Computed values

We ran PET-OMat-S (machine-learned potential) on ordered Rb0.5K0.5Cu2Cl2I (Pm, #6) ((100) plane strained biaxially by +3%) and found that its energy relative to the unstrained cell is 2.304 meV/atom and its mean in-plane stress, positive in tension is 0.363 GPa.

When Hf2Te3SeCl4 (Cm) is calculated with HSE06+D3, the density is 5.678 g/cm³, the mean distance to the nearest neighbour is 2.548 Å, the lattice constant a is 6.522 Å, the lattice constant b is 12.50 Å, the lattice constant c is 7.466 Å and the β of the conventional cell is 112.6 °.

When Th4N2Bi2SO (C222, #21) ((100) plane strained biaxially by +0.5%) is calculated with r2SCAN, the energy relative to the unstrained cell is 0.501 meV/atom and the mean in-plane stress, positive in tension is 0.808 GPa.

We ran PET-OMAD-S (machine-learned potential) on Pd4CuGa (C2/m, #12) and found that its formation energy is -0.4 eV/atom.

When ordered Hg0.75Zn0.25S0.25Te0.75 (R3m, #160) is calculated with HSE06, the theoretical band gap is 0.5 eV.

We ran MS-PBEl on Ta4CoCu3Al4 (Amm2, #38) and found that its density of states within about 0.4 eV of the Fermi level is 0.710 states/eV per atom.

We ran HSE06 on LaCu3O4 (Pm-3n, #223) and found that its density of states within about 0.4 eV of the Fermi level is 0.308 states/eV per atom.

We ran PBEsol on Hf4Ru3Co (Pmmm, #47) ((001) plane strained biaxially by -0.5%) and found that its magnetic moment is 0.1 μB/atom.

When Ga4NP2Sb (P3m1) is calculated with r2SCAN, the density of states within about 0.2 eV of the Fermi level is 0.107 states/eV per atom.

We ran Stillinger-Weber (force field) on ordered CdS0.25Se0.75 (P3m1, #156) and found that its volume is 27 Å³/atom.

When SnV2S6 (C2/m) (spins ferromagnetic) is calculated with r2SCAN+D3(BJ), the theoretical band gap is 0.0 eV.

We ran PET-OMat-S (machine-learned potential) on Hf2MnRh (P4/mmm, #123) and found that its bulk modulus is 173 GPa.